Sr3Ga2SnSi (Imm2), +2.25% shear strain between [001] and [100] by r²SCAN -> theoretical band gap 0.00 eV
CuAu-ordered GaAlAs2 (P-4m2), -0.75% biaxial strain in the (100) plane by GFN1-xTB (tight binding) -> cell volume per atom 22.6 Å^3/atom
half-Heusler CuMgBi (F$\bar{4}$3m), at 3 GPa by GGA-PBEsol -> D(E) averaged from about 0.2 eV below to about 0.2 eV above E$_F$ 0.181 states/eV per atom, average electron speed at the Fermi level 7.895 10⁵ m/s
BaFeRuO$_6$ (P312) by r²SCAN -> ρ$_{calc}$ 5.067 g/cm³, average nearest-neighbour interatomic distance 1.953 Å, a-axis lattice constant 5.039 Å, c-axis lattice parameter 5.815 Å, average distance from Ru to its 6 nearest neighbors 1.945 Å, average distance from Fe to its 6 nearest neighbors 1.854 Å